DFT results

gallium telluride (GaTe), isolated sheet, ε$_{yy}$ = +4%, other strain components zero, y in-plane and ⊥ shortest lattice vector | MACE-MPA-0+D3(BJ) (machine-learned potential) | total energy per atom referenced to zero strain 6.506 meV atom⁻¹ | σ$_{2D}$ (uniaxial, tensile positive) 1.273 N/m
monoclinic thallium carbonate (Tl$_{2}$CO$_{3}$) (space group C2/m), (010) in-plane biaxial strain of +4.5% | DFT (r2SCAN) | total energy per atom referenced to zero strain 7.582 meV atom⁻¹ | average in-plane stress (σ$_{xx}$ + σ$_{yy}$)/2 (tensile > 0) 1.603 GPa
A15 PtV$_{3}$ (space group Pm$\bar{3}$n), uniaxial strain ε = +3% along [001] | PET-OMat-S (machine-learned potential) | total energy per atom referenced to zero strain 11.34 meV atom⁻¹ | tension-positive uniaxial stress 8.581 GPa
quartz-type boron phosphate (space group P3$_{1}$21), (0001) in-plane biaxial strain of +2% | DFT (PBEsol) | total energy per atom referenced to zero strain 3.319 meV atom⁻¹ | average in-plane stress (σ$_{xx}$ + σ$_{yy}$)/2 (tensile > 0) 3.202 GPa
L10 ZnPd, +2% strain along [100], no Poisson relaxation | MACE-MPA-0 (machine-learned potential) | total energy per atom referenced to zero strain 3.196 meV atom⁻¹ | tension-positive uniaxial stress 3.400 GPa
trigonal Zn$_{2}$CdS$_{3}$ (space group P3m1), (0001) in-plane biaxial strain of -0.8% | PET-OMat-S (machine-learned potential) | total energy per atom referenced to zero strain 0.990 meV atom⁻¹ | average in-plane stress (σ$_{xx}$ + σ$_{yy}$)/2 (tensile > 0) -0.928 GPa
rhombohedral AlInO$_{3}$ (space group R3c), (0001) in-plane biaxial strain of -1% | PET-OMat-S (machine-learned potential) | total energy per atom referenced to zero strain 2.843 meV atom⁻¹ | average in-plane stress (σ$_{xx}$ + σ$_{yy}$)/2 (tensile > 0) -4.397 GPa
rhombohedral InSc$_{4}$N$_{5}$ (space group R$\bar{3}$m), (0001) in-plane biaxial strain of +3% | DFT (PBEsol) (remark: doubtful) | total energy per atom referenced to zero strain 28.09 meV atom⁻¹
hexagonal Cu$_{2}$La (space group P6/mmm), biaxially strained by -1.5% in the (11$\bar{2}$0) plane, cell otherwise fixed | PET-OMat-S (machine-learned potential) | total energy per atom referenced to zero strain 4.166 meV atom⁻¹ | average in-plane stress (σ$_{xx}$ + σ$_{yy}$)/2 (tensile > 0) -2.182 GPa
monoclinic Ga$_{6}$AsSb$_{5}$ (space group Cm), (001) in-plane biaxial strain of +0.5% | DFT (PBEsol) | total energy per atom referenced to zero strain 0.384 meV atom⁻¹ | average in-plane stress (σ$_{xx}$ + σ$_{yy}$)/2 (tensile > 0) 0.540 GPa
wurtzite CdS (space group P63mc), +2.4% uniaxial strain along [0001], other dimensions held | Stillinger-Weber (force field) | total energy per atom referenced to zero strain 5.374 meV atom⁻¹ | tension-positive uniaxial stress 2.850 GPa
β-Si3N4 (space group P63/m), +0.5% uniaxial strain along [0001] | CHGNet 0.3.0+D3(BJ) (machine-learned potential) | total energy per atom referenced to zero strain 0.288 meV atom⁻¹ | tension-positive uniaxial stress 1.817 GPa
Ti2Pt2SiGe (space group P-4m2), -1.6% biaxial strain in the (001) plane | PET-OMat-S (machine-learned potential) | total energy per atom referenced to zero strain 5.394 meV atom⁻¹ | average in-plane stress (σ$_{xx}$ + σ$_{yy}$)/2 (tensile > 0) -3.121 GPa
tetragonal Sn$_{2}$HgPb$_{2}$Te$_{5}$ (space group P4mm), (001) in-plane biaxial strain of +1% | PET-OMAD-S (machine-learned potential) | total energy per atom referenced to zero strain 1.792 meV atom⁻¹ | average in-plane stress (σ$_{xx}$ + σ$_{yy}$)/2 (tensile > 0) 0.958 GPa
rhombohedral SnSi$_{4}$C$_{5}$ (space group R3m), uniaxial strain ε = -2.4% along [1$\bar{1}$00] | DFT (PBEsol) | total energy per atom referenced to zero strain 8.170 meV atom⁻¹ | tension-positive uniaxial stress -9.512 GPa
HfNbCN (space group R3m), -3% uniaxial strain along [1-100] | CHGNet 0.3.0 (machine-learned potential) | total energy per atom referenced to zero strain 5.816 meV atom⁻¹ | tension-positive uniaxial stress -5.591 GPa
tetragonal Mo$_{5}$Ti (space group P4/mmm), uniaxial strain ε = -2% along [100] | DFT (PBE) | total energy per atom referenced to zero strain 6.690 meV atom⁻¹ | tension-positive uniaxial stress -6.760 GPa
reidite (zirconium silicate) (space group I4$_{1}$/a), biaxially strained by +2% in the (100) plane, cell otherwise fixed | PET-OMAD-S (machine-learned potential) | total energy per atom referenced to zero strain 11.94 meV atom⁻¹ | average in-plane stress (σ$_{xx}$ + σ$_{yy}$)/2 (tensile > 0) 9.307 GPa
monoclinic VCr$_{2}$As$_{2}$I$_{2}$ (space group C2/m), (001) in-plane biaxial strain of +2% | SevenNet-0 (machine-learned potential) | total energy per atom referenced to zero strain 4.373 meV atom⁻¹ | average in-plane stress (σ$_{xx}$ + σ$_{yy}$)/2 (tensile > 0) 1.484 GPa
fluorite calcium fluoride, +3% strain along [001], no Poisson relaxation | DFT (PBEsol) | total energy per atom referenced to zero strain 5.026 meV atom⁻¹ | tension-positive uniaxial stress 4.686 GPa
orthorhombic MoTi$_{3}$Si$_{4}$ (space group Pmmm), (010) in-plane biaxial strain of -1.5% | DFT (r2SCAN) (remark: doubtful) | total energy per atom referenced to zero strain 6.551 meV atom⁻¹
tetragonal niobium oxide arsenate (NbAsO$_{5}$) (space group P4/nmm), uniaxial strain ε = -1% along [110] | MACE-MPA-0+D3(BJ) (machine-learned potential) | total energy per atom referenced to zero strain 0.576 meV atom⁻¹ | tension-positive uniaxial stress -1.360 GPa
monoclinic CrTi$_{3}$CN$_{3}$ (space group Cm), uniaxial strain ε = -3% along [001] | CHGNet 0.3.0 (machine-learned potential) | total energy per atom referenced to zero strain 4.658 meV atom⁻¹ | tension-positive uniaxial stress -5.257 GPa
tetragonal NiMgH$_{2}$ (space group P4/mmm), (001) in-plane biaxial strain of +2% | PET-OMAD-S (machine-learned potential) | total energy per atom referenced to zero strain 4.193 meV atom⁻¹ | average in-plane stress (σ$_{xx}$ + σ$_{yy}$)/2 (tensile > 0) 3.571 GPa
MgZn3S2Se2 (space group Pm), +2.4% shear strain between [001] and [100] | DFT (PBE) | total energy per atom referenced to zero strain 0.882 meV atom⁻¹ | shear stress τ 0.523 GPa
InGaSb2 (space group P3m1), -1% biaxial strain in the (0001) plane | CHGNet 0.3.0 (machine-learned potential) | total energy per atom referenced to zero strain 0.627 meV atom⁻¹ | average in-plane stress (σ$_{xx}$ + σ$_{yy}$)/2 (tensile > 0) -0.298 GPa
rhombohedral Fe$_{4}$NiMgO$_{8}$ (space group R3m), (0001) in-plane biaxial strain of -2.4% | DFT (r2SCAN) (remark: not the ground state; doubtful) | total energy per atom referenced to zero strain 13.04 meV atom⁻¹
CdZnTe2 (space group P3m1), +0.5% biaxial strain in the (0001) plane | PET-MAD-S 1.6 (machine-learned potential) | total energy per atom referenced to zero strain 0.357 meV atom⁻¹ | average in-plane stress (σ$_{xx}$ + σ$_{yy}$)/2 (tensile > 0) 0.358 GPa
hexagonal Al$_{2}$GaN$_{3}$ (space group P6$_{3}$mc), +3.6% shear deformation between [1$\bar{1}$00] and [0001] | PET-MAD-S 1.6 (machine-learned potential) | total energy per atom referenced to zero strain 4.539 meV atom⁻¹ | shear stress τ 3.817 GPa
antiperovskite AlTi$_{3}$N, +3% strain along [110], no Poisson relaxation | RPBE | total energy per atom referenced to zero strain 7.199 meV atom⁻¹ | tension-positive uniaxial stress 5.149 GPa
AlH3 (space group R-3c), +2% uniaxial strain along [0001], other dimensions held | DFT (r2SCAN) | total energy per atom referenced to zero strain 0.596 meV atom⁻¹ | tension-positive uniaxial stress 2.554 GPa
rhombohedral PbSiP$_{2}$ (space group R3m), (0001) in-plane biaxial strain of -1.6% | optB88-vdW | total energy per atom referenced to zero strain 5.289 meV atom⁻¹ | average in-plane stress (σ$_{xx}$ + σ$_{yy}$)/2 (tensile > 0) -2.005 GPa